At the HSE06 hybrid DFT level, AgInO8SSe [#8] shows an electron band mass of 0.48 m_e.
At the r2SCAN+rVV10 level, MoS3SeW [#12] (remark: doubtful) shows an electron band mass of 0.57 m_e.
At the DFT (PBEsol) level, GaAl4N5 [I-4] (remark: doubtful) shows an electron band mass of 0.37 m_e.
According to r2SCAN+D3(BJ), an isolated sheet of indium(II) sulfide (InS) [#166] (N = 4 layers) has an electron band mass of 0.21 m_e.
According to N12, LaTl5Te4 (lanthanum thallium telluride) [#12] has an electron band mass of 0.47 m_e.
According to DFT-LDA, BeCdSe2 (beryllium cadmium selenide) [#31] has an electron band mass of 0.14 m_e.
According to r2SCAN+D3(BJ), an isolated sheet of Bi2Po2S [#166] (layer number N = 1) has an electron band mass of 0.07 m_e.
According to HISS, MgY2HfO6 [P21/c] has an electron band mass of 1.18 m_e.
At the r2SCAN+D3(BJ)-ATM level, a sheet of GeBiTe3 [P-31m] (4 layers) (remark: doubtful) shows an electron band mass of 0.11 m_e.
At the r2SCAN meta-GGA level, gallium orthovanadate (GaVO4) [#12] (remark: doubtful) shows an electron band mass of 1.93 m_e.
According to rev-vdW-DF2, CrGaS3 (chromium gallium sulfide) [#36] has an electron band mass of 0.99 m_e.
According to DFT-LDA, Ti3Pt2NiGe3 [P3m1] has an electron band mass of 1.97 m_e.
According to DFT (PBEsol), AlGa2B3N6 [P31m] has an electron band mass of 0.57 m_e.
At the r2SCAN+D3(BJ) level, an isolated sheet of zirconium disulphide (ZrS2) [#166] (layer number N = 1) shows an electron band mass of 0.53 m_e.
According to DFT-LDA, an isolated sheet of SSe3SnZr [#6] (layer number N = 1) has an electron band mass of 0.55 m_e.
At the DFT (PBEsol) level, Ba3SrRh2H10 [Pmm2] shows an electron band mass of 0.73 m_e.
According to r2SCAN+D3(BJ), an isolated sheet of AgCNO [#11] (N = 3 layers) has an electron band mass of 1.40 m_e.
At the HLE17 level, AlGaN10Sc6Y2 [#5] shows an electron band mass of 0.38 m_e.
At the r2SCAN meta-GGA level, AsBi2O10PPb2 [#1] shows an electron band mass of 0.64 m_e.
At the optB86b-vdW level, SrSiO3 [Pna21] shows an electron band mass of 0.51 m_e.
According to r2SCAN+D3(BJ), ZrSnS4 (zirconium tin sulfide) [#12] (remark: doubtful: differences from other cells or methods may come from unequal k-meshes, smearings or other settings) has an electron band mass of 0.89 m_e.
At the rev-vdW-DF2 level, an isolated sheet of SSeSn [#186] (N = 2 layers) shows an electron band mass of 0.34 m_e.
According to rVV10, a sheet of Zr4S7Se [Cm] (2 layers) has an electron band mass of 0.52 m_e.
At the r2SCAN meta-GGA level, Ag2Cr2S6Si [#12] (remark: not the ground state) shows an electron band mass of 0.52 m_e.
At the DFT (PBEsol) level, KRb3Cl8F4 [I4/mmm] shows an electron band mass of 0.47 m_e.
According to EV93, the Nb-Ir-Pb compound NbIrPb [#216] has an electron band mass of 0.23 m_e.
At the DFT (PBEsol) level, ordered Sn0.25Ge0.75Se2 [#5] shows an electron band mass of 0.24 m_e.
According to N12, Al2AsGaSb2 [#8] has an electron band mass of 0.19 m_e.
According to r2SCAN+D3(BJ), ordered Mg0.2Cd0.8Se [#82] has an electron band mass of 0.13 m_e.
At the r2SCAN meta-GGA level, CdSSe4Zn4 [#119] shows an electron band mass of 0.13 m_e.
According to r2SCAN meta-GGA, Ba2Al3GaO8 (barium aluminum gallium oxide) [#143] has an electron band mass of 0.45 m_e.
At the MGGAC level, Mo2S5TeW [#8] (remark: doubtful) shows an electron band mass of 0.69 m_e.